DFT results

Formula, Space group, Theory, Result
Au2GeSe3, "Cc, monoclinic", PET-OMAD-S (machine-learned potential), atomic volume 24 Å³/atom
SeO3, Cmcm, r2SCAN, effective mass of electrons 0.76 m_e